Within r2SCAN meta-GGA, neutral antisite sulfur on the copper sublattice in Cu₂S₄Tl₂Zr in C2/m, no. 12 (27 atoms/cell) (remark: doubtful: the moment doesn't fit the electron count, so bands are partly filled on this k-mesh) is found to have a total magnetic moment per cell of 0.569 μ_B and a maximum spin magnetic moment on a single atom of 0.062 μ_B. Aluminum at the indium position in inverse perovskite InNTi₃ (1 out of 8) was studied in SOGGA (remark: doubtful: it includes the strain energy of another functional's geometry), where its substitution energy E_sub equals -0.24 eV. Gold at the palladium position (next to 3 Ca and 6 In) in CaInPd in P31m, no. 157 (1 out of 9) was studied in OFR2, where its average DOS within approximately ±0.4 eV of the Fermi level equals 0.487 states/eV per atom. A (001)-oriented film of SnTa (around 11 angstroms thick, outermost tin swapped out for germanium) was studied in HSE06 hybrid DFT, where its average DOS within approximately ±0.2 eV of the Fermi level equals 0.355 states/eV per atom.